Simulation summary

According to ωB97X-D3(BJ), gaseous TeO2F2⁺ (doublet, cation of: difluorodioxotellurium) has a shortest distance from the central tellurium atom to a ligand oxygen atom of 1.742 angstrom, a longest Te–O distance from the central atom to a ligand of 1.898 angstrom, a distance between the central Te atom and a coordinating F atom of 1.808 angstrom, a F–Te–F angle of 97 °, a θ_min(F–Te–O) of 100 ° and a largest angle subtended at Te by F and O of 118 °.

According to PBE0-D3(BJ)//ωB97X-D3(BJ), the gas-phase dissociation Mo(vinyl)F5 → Mo(vinyl)F4 + F (remark: not checked against measurements) has a dissociation energy at 0 K of 3.02 eV.

According to PBEsol, the band of the antisymmetric Si-C stretch of CH3 bonded to Si (mixed with the rock of CH3 bonded to Si; motion of the slab's own bonds; the lower in wavenumber of 2 such; one mode per cell) at the reacting site after the step N-H* + SiMe3(NMe2) → N-SiMe3* + HNMe2 on α-cristobalite SiO2(101) slab bearing 4.9 NH2 per square nanometer of surface (1.6 nm² surface cell) (remark: one of several forms of this termination; the product may have lower forms) has an average length of the stretching bonds of 1.875 angstrom.

At the harmonic transition-state theory on RPBE//rev-vdW-DF2 level, cyclo[C(CCH3)CHCH(O)CHCH]* + O* → cyclo[C(CCH2)CHCH(O)CHCH]* + OH* on Ru(10-11) shows a log10 of the forward rate constant in site⁻¹ s⁻¹ at 200 °C and unit coverages of -2.6, a log10 of the forward rate constant in site⁻¹ s⁻¹ at 300 °C and unit coverages of 0.1, a log10 of the forward rate constant in site⁻¹ s⁻¹ at 400 °C and unit coverages of 1.9 and a log10 of the reverse rate coefficient in s⁻¹ per surface site at 300 °C, for unit coverages of the reacting species of 4.2.

According to LAK on r2SCAN geometries, an O atom (bonded to 1 In, 1 Ga and 1 Zn; 3.80 Å from the defect) at interstitial H (charge -1; as H on metal; nearest metals Ga at 1.7 Å, Ga at 1.7 Å, Ga at 2.8 Å, Ga at 3.1 Å and Zn at 3.3 Å) in a-In–Ga–Zn–O with cation ratio In:Ga:Zn = 2:1:1 (remark: such values missed their lab check; a learned potential made the glass; usually not the lowest form at this charge) has a ¹⁷O quadrupolar coupling constant C_Q of 5.04 MHz.

At the r²SCAN level, a Ga atom (with a share of the trapped electrons; neighbours O at 1.87, 1.90 and 1.97 Å; nearest metal In at 2.75 Å; 1.62 Å from the defect) at an O vacancy (charge 0; the missing O was bonded to 2 In and 1 Ga; nearest metals Ga at 1.6 Å, In at 1.9 Å, In at 2.4 Å, Ga at 3.0 Å and Ga at 3.4 Å) in non-crystalline In-Ga oxide of metal composition In:Ga = 1:2 (remark: such values missed their lab check; a learned potential made the glass) shows a quadrupole interaction constant C_Q of the ⁷¹Ga nucleus of 22.7 MHz and an asymmetry parameter of the nuclear quadrupole interaction of 0.62.

At the optB88-vdW//rev-vdW-DF2 level, the reaction Mo(PhEt)2* → Mo(cyclo[C(CHCH3)CHCHCHCHCH])(PhEt)* + H* on Mo(110) precovered with 4.6 CN per nm² (1.75 nm² cell, PhEt: ethylbenzene) (remark: the same calculation in rev-vdW-DF2 missed its lab check on clean surfaces' barriers; it binds differently on the clean surface; the clean surface's cell may differ in width) shows a TS energy shift, covered minus clean surface, gas-referenced of 0.55 eV.

At the r²SCAN level, O_i defect in amorphous In-Ga-Zn oxide, cation ratio In:Ga:Zn = 2:3:1 (peroxide site, bond lengths at q = 0: O(1)–Ga 1.89 Å, O(1)–In 2.37 Å, O(2)–Ga 1.94 Å, O(2)–In 2.20 Å) (remark: a learned potential made the glass; not checked against measurements, and a related check on crystals missed; a single hole may be bound too weakly; one site in one model) shows an effective electron correlation energy (U) of -0.48 eV.

At the r2SCAN+rVV10 level, single Bi atom on freestanding pristine monolayer 1T-PtSe2 (adatom at its binding site) shows a Bader charge of Bi of 0.70 e, a Hirshfeld spin population of Bi, N↑ − N↓ of 0.45 μ_B, a spin moment of the whole cell (N↑ − N↓) of 1 μ_B, a shortest Bi–Se interatomic distance of 2.63 angstrom and a shortest Bi–Pt interatomic distance of 2.71 angstrom.

At the r2SCAN+rVV10 level, initially bare amorphous Al2O3, after adsorbing 9.9 HF per nm² (1.11 nm² cell) (remark: a rebuilt layer, which a real surface needn't reach; one patch of a glass that a learned potential made; the slab may be too thin) shows an average Bader charge on added H atoms coordinated to 1 O of 0.64 e and an average H–O bond length of added H bonded to 1 O of 0.974 angstrom.

According to PBE0-D3(BJ)//ωB97X-D3(BJ), the gas-phase dissociation BH3(NMe3) → BH2(NMe3) + H (remark: not checked against measurements) has a dissociation energy at 0 K of 4.15 eV.

At the r2SCAN+rVV10//rev-vdW-DF2 level, rhombohedral Sc7Cl12 [R-3] (remark: not checked against measurements; has imaginary modes; open d shells are described poorly without a U; counts from a magnetic state of an element, which rev-vdW-DF2 finds nonmagnetic) shows a formation energy from the elements of -2.16 eV atom⁻¹.